According to hybrid DFT (HSE06), the Hf–vacancy complex (Hf_Al–V_O) in sapphire (Al₂O₃) (charge -1, spin 1, about C1 symmetry, nucleus: Al with 5 O at 1.83 to 2.07 Å, 2.65 Å from the atom with the most spin, mean of 2 alike) (remark: the ground state is unsure; the isotropic part lacks core polarization) has a ²⁷Al isotropic hyperfine coupling constant of 151 MHz and a b(²⁷Al) = (A∥ − A_iso)/2 of 8.50 MHz.
At the hybrid DFT (HSE06) level, the Pt–Sn complex (Pt_Si–Sn_Si) in Si (charge -1, spin 1/2, about C1 symmetry, nucleus: Si with 4 Si at 2.36 to 2.37 Å, 3.83 Å from the atom with the most spin, mean of 2 alike) (remark: sensitive to the k-mesh; rough, as it's sensitive to the k-mesh; the isotropic part lacks core polarization) shows an isotropic HFCC of ²⁹Si of -34.2 MHz and an axial component b of the ²⁹Si hyperfine tensor (A∥ = a + 2b) of -3.64 MHz.
According to LAK on r2SCAN geometries, an O atom (bonded to 3 Ga at 1.85 to 1.93 Å) (the higher in coupling of 2 such) in amorphous Ga2O3 (defect-free, quenched sample 6) (remark: such values missed their lab check; a learned potential made the glass) has a nuclear quadrupole coupling constant C_Q of ¹⁷O of 4.79 MHz.
According to LC-ωPBE-D3(BJ)/SMD//B3LYP-D4, the aqueous cleavage of the Si-O bond of Si(OH)2-O in the ring Si(OH)2O(SiH2O) (a cluster model of strained SiO2) by HO2⁻ (keeping its O-O bond) (explicit solvation by 3 further H2O, 1 mol dm⁻³ etchant, by an associative mechanism) (remark: this method missed its lab check) has a ΔG of the reactant complex vs. separated reactants (25 °C) of -21.2 kJ mol⁻¹, a Gibbs free energy change at 25 °C from the separated reactants to transition state 1 (Si-O bond-forming step) of 14.7 kJ mol⁻¹, a ΔG(separated reactants → intermediate adduct) at 25 °C of -45.4 kJ mol⁻¹, a relative free energy of TS2 at 25 °C (Si-O cleavage, separated reactants taken as zero) of -40.5 kJ mol⁻¹ and a G(product complex) − G(separated reactants) at 25 °C of -90.8 kJ mol⁻¹.
According to rev-vdW-DF2//r2SCAN+rVV10, the reaction O-H* + O-Sn(NMe2)3* → (O)2Sn(NMe2)2* + HNMe2 (later ligand exchange; following O-H* + Sn(NMe2)4 → O-Sn(NMe2)3* + HNMe2; the grafted Sn is bonded to two O and one OH of the surface) on hydroxylated monoclinic HfO₂(001) surface bearing 7.6 bridging OH per nm² (simulation cell of area 1.06 nm²) (remark: r2SCAN+rVV10 missed its lab check on barriers) has a barrier height ΔE‡ of 0.37 eV, an activation barrier for the reverse reaction, starting from the adsorbed products of 1.06 eV and an overall Ea (max. rise from any state to a later state, incl. desorption) of 1.08 eV.
According to ωB97M-V//r2SCAN+rVV10, the etch step HBr(g) → Br (on 1 Ti) + H (on 1 O), with the surface's Ti-F formed (HBr splitting its H-Br bond, starting over Ti and O) on fluorinated anatase TiO₂(001) slab, terminal F density 4.7 nm⁻² (cell area 1.28 nm²) (remark: not checked against measurements; a higher saddle may lie on the way; the saddle covers only a later part of the step; the saddle covers only part of the step) has a transition-state energy relative to the final state, ETS − EFS of 0.80 eV.
At the DFT-PBEsol level, diffusion of the interstitial C along the coincidence interface of Al3Sc(111) with Ru(0001) (heterointerface cell of 3:13 surface cells at 16.1°, Ru lattice strained to fit by 2.7% and 2.7%) (remark: the same calculation in r2SCAN missed its lab check; an idealized interface) shows a barrier height for diffusive migration along [101̄] of 1.63 eV, a barrier height for diffusive migration along [1̄21̄] of 1.63 eV, a lowest-direction migration energy relative to bulk of -0.28 eV and a migration barrier in the easiest direction minus the bulk's, plus the segregation energy of -0.93 eV.
At the DFT-PBEsol level, perovskite CaTiO3 with 1 Na for Ca and 1 Ta for Ti in 8 formula units (one quasi-random cell, stress-free) (remark: not checked against measurements; the perovskite cell's tilts and polarity may come from its cation order) shows a total energy relative to the perovskite end members (0.875 CaTiO₃ + 0.125 NaTaO₃) of 24.9 meV per formula unit.
At the hybrid DFT (HSE06) level, the O–H complex (O_N–Hᵢ) in h-BN (space group #194) (measured cell parameters, net charge +1, electron spin 1/2, defect symmetry close to Cs) shows a total boron spin population of 0.10 electrons, a total hydrogen spin population of 0.34 electrons, a total nitrogen spin population of 0.51 electrons and a total oxygen spin population of 0.04 electrons.
At the DFT (r2SCAN) level, an O atom (bonded to 2 Ga and 1 Zn; 2.84 Å from the defect) at interstitial H (charge +1; as a hydroxyl; nearest metals Ga at 2.5 Å, Zn at 2.6 Å, Ga at 2.7 Å, In at 2.7 Å and In at 2.8 Å) in In-Ga-Zn oxide (amorphous, 1:1:2 metal atomic ratio) (remark: not checked against measurements; a learned potential made the glass; includes a lasting rearrangement of the glass; without the cell's charged background, about 0.2 eV higher per unit of positive charge; with the core hole its sign may differ) shows an initial-state O 1s core-level binding energy shift relative to the O average in the defect-free film of 0.37 eV and a defect-induced initial-state shift in the O 1s binding energy of the same atom of 0.24 eV.
At the transition-state theory on r2SCAN+rVV10 level, an adsorbed Ga monomer on graphene (remark: this method missed its lab check on barriers) shows a single-path hopping rate in the most favourable direction at 25 °C of 2.9e+10 s⁻¹ and a single-path hopping rate in the most favourable direction at 100 °C of 6.5e+10 s⁻¹.
According to G0W0@ωB97X-D3(BJ)//ωB97X-D3(BJ), gaseous RuCpEt (name: (cyclopentadienyl)(ethyl)ruthenium) (remark: not checked against measurements) has an EB of occupied level 19 (numbered from the HOMO, degenerate levels grouped) of 26.8 eV.